First-principles data

DFT-PBE gives Ba2 O6 Sn1 Ti1 [Fm-3m] an atomic volume of 14 Å³ per atom.

DFT-r2SCAN predicts that Al2 Cu1 Ni1 [P4/mmm] has an atomic volume of 12 Å³ per atom.

PBE+D3(BJ) predicts that ordered Ga0.5Al0.5N [P3m1] has an atomic volume of 11 Å³ per atom.

PET-OMAD-S (machine-learned potential) predicts that O6 Si2 Zr1 [C222] (-1% uniaxial deformation along [100]) has an atomic volume of 17 Å³ per atom.